Within r2SCAN+rVV10, FrCuO (Cmcm) is found to have a nearest neighbours (Cu–O) of 1.81 Å and a nearest neighbours (Fr–O) of 3.12 Å.
La4CoSnSb (Cmcm) was studied in r²SCAN, where its net magnetic moment equals 0.00 μB/atom.
CaLaMnFeO6 (Pc) was studied in r2SCAN+U, where its shear modulus equals 95.4 GPa, its Young's modulus equals 244 GPa, its Poisson ratio equals 0.28, its density equals 5.66 g/cm³, its hydrostatic bulk modulus equals 186 GPa and its universal anisotropy index equals 0.03.
Within r²SCAN, HfFe2Al10 (Cmcm) is found to have a mean Bader charge (Hf) of 1.33 e, a mean Bader charge (Fe) of -4.81 e and a mean Bader charge (Al) of 0.83 e.
Bi5Al3Cl12 (R-3c) was studied in HSE, where its calculated band gap equals 2.42 eV.
Within r2SCAN+U, V2Si2O7 (Fd-3m) is found to have a mean Bader charge (V) of 1.97 e, a mean Bader charge (Si) of 3.35 e and a mean Bader charge (O) of -1.52 e.
Within HSE, Na2BaUF8 (P1) is found to have a calculated least direct gap of 3.51 eV.
Ni9Ga2Sn (P4/mmm) was studied in r²SCAN, where its interband ε2 (0.5 eV) equals 39, its interband ε2 (0.75 eV) equals 70, its interband ε2 (1 eV) equals 75, its interband ε2 (1.25 eV) equals 63, its interband ε2 (1.5 eV) equals 44 and its interband ε2 (2 eV) equals 24.
TaHTe2 (R3m) was studied in r2SCAN shifted to the HSE06 gap + spin-orbit coupling, where its calculated onset above band gap equals 0.53 eV, its onset of direct absorption at 10 per μm equals 2.35 eV, its direct absorption at 589 nm equals 1.7 per μm and its efficiency of an ideal solar cell 0.5 μm thick by direct absorption equals 14.2 %.
CaCdSnCl6 (P-31c) was studied in r2SCAN+rVV10, where its electrons per atom (filled shells, Cd 4d) equals 10, its band centre from the valence band top (filled shells, Cd 4d) equals -7.53 eV, its electrons per atom (filled shells, Sn 5s) equals 2.0, its band centre from the valence band top (filled shells, Sn 5s) equals -4.35 eV, its electrons per atom (filled shells, Sn 5p) equals 1.2 and its electrons per atom (filled shells, Cl 3p) equals 5.6.
Within r2SCAN+U, Mg14CrVO16 (Pmmm) is found to have a gap slope with pressure of -9.7 meV/GPa, a calculated gap slope with log volume of 1.62 eV, a log moment slope with log volume of 0.16 and a hydrostatic bulk modulus of 167 GPa.
Within r²SCAN, CaCu12 (I4/mmm) is found to have a permittivity at 633 nm (ε1) of -11 and a permittivity at 633 nm (ε2) of 10.
Within r²SCAN, NiSi4P4 (P1) is found to have a mean Bader charge (Ni) of -0.22 e, a mean Bader charge (Si) of 1.57 e and a mean Bader charge (P) of -1.52 e.
Ni6Ge2B (P-62m) was studied in r²SCAN, where its interband ε2 (3 eV) equals 13 and its interband ε2 (5 eV) equals 9.6.
Sr6GaN5 (P63/mcm) was studied in r²SCAN, where its gap slope with pressure equals -23.4 meV/GPa, its calculated gap slope with log volume equals 1.56 eV, its calculated least direct gap slope with log volume equals 1.56 eV and its hydrostatic bulk modulus equals 66.7 GPa.
Within r2SCAN+rVV10, C7H5CaNO5 (P21/c) is found to have a quadrupole coupling size (N) of 4.30 MHz and a highest NQR line (N) of 3.49 MHz.
HfZrRh2Cu2In2 (P-4m2) was studied in r²SCAN, where its nearest neighbours (Cu–In) equals 2.77 Å, its nearest neighbours (Hf–Cu) equals 2.77 Å, its nearest neighbours (Hf–Rh) equals 2.77 Å, its nearest neighbours (Rh–In) equals 2.77 Å and its nearest neighbours (Zr–Rh) equals 2.80 Å.
Within r²SCAN, Nb6Zn7 (R-3m) is found to have a volume of 15.4 Å³/atom.
Zr6BBi2 (P-62m) was studied in r²SCAN, where its states at the Fermi level equals 0.32 per eV per atom.
Within r²SCAN, YbNi4B (P6/mmm) is found to have an electrons per atom (filled shells, B 2p) of 2.6 and a band centre from the Fermi level (filled shells, B 2p) of -4.43 eV.
CsCeHg2Br8 (P-1) was studied in r2SCAN+rVV10, where its field gradient Vzz (Cs) equals -5.63 ×10²¹ V/m², its field gradient's asymmetry (Cs) equals 0.40, its quadrupole coupling size (Cs) equals 0.467 MHz and its highest NQR line (Cs) equals 0.098 MHz.
Within r2SCAN+U, BaSrYWO6 (P-1) is found to have a mean Bader charge (Ba) of 1.57 e, a mean Bader charge (Sr) of 1.63 e, a mean Bader charge (Y) of 2.20 e, a mean Bader charge (W) of 2.87 e and a mean Bader charge (O) of -1.38 e.
Ta2Nb5Pd2 (P-1) was studied in r²SCAN, where its plasma frequency equals 4.12 eV, its rms Fermi velocity equals 3.47 ×10⁵ m/s, its resistivity times mean free path equals 11.0 ×10⁻¹⁶ Ω m², its lowest plasma frequency equals 3.80 eV, its highest plasma frequency equals 4.44 eV and its resistivity times mean free path along best axis equals 9.53 ×10⁻¹⁶ Ω m².
Cs3NaAu2P2 (Pm) was studied in r2SCAN+rVV10, where its electron density of states mass equals 0.54 m_e, its effective density of conduction states at 300 K equals 1e+19 per cm³, its distance to the next conduction band equals 0.54 eV, its hole mass equals 2.6 m_e, its hole density of states mass equals 5.4 m_e and its effective density of valence states at 300 K equals 3.2e+20 per cm³.
Sc4Pd5Au (C2/m) was studied in r²SCAN, where its shear modulus equals 25.2 GPa, its Young's modulus equals 70.9 GPa, its Poisson ratio equals 0.41, its density equals 8.69 g/cm³, its hydrostatic bulk modulus equals 125 GPa and its universal anisotropy index equals 2.6.
KMnPO3F3 (P21/c) was studied in r2SCAN+U, where its mean Bader basin volume (K) equals 19.1 Å³, its mean Bader basin volume (Mn) equals 7.8 Å³, its mean Bader basin volume (P) equals 2.8 Å³, its mean Bader basin volume (O) equals 15.4 Å³ and its mean Bader basin volume (F) equals 14.5 Å³.
Within r²SCAN, L12 VPt3 is found to have an electrons per atom (filled shells, V 3d) of 3.7, a band centre from the Fermi level (filled shells, V 3d) of -2.17 eV, an electrons per atom (filled shells, Pt 5d) of 8.9 and a band centre from the Fermi level (filled shells, Pt 5d) of -3.89 eV.
Within r2SCAN+rVV10, KNaNpCl6 (P-31c) is found to have a calculated band gap of 1.88 eV.
Within r2SCAN+rVV10, Rb2Ge3Br8 (C2/m) is found to have a distance to the next valence band of 0.00 eV.
BaU2Te5 (I4/mcm) was studied in r2SCAN+rVV10, where its bulk modulus equals 42 GPa.
Within r2SCAN+U, Cu3MgCr4O12 (Im-3) is found to have a bulk modulus of 227 GPa.
GaVF4 (C2/c) was studied in r2SCAN+U, where its quadrupole coupling size (V) equals 10.1 MHz and its highest NQR line (V) equals 2.15 MHz.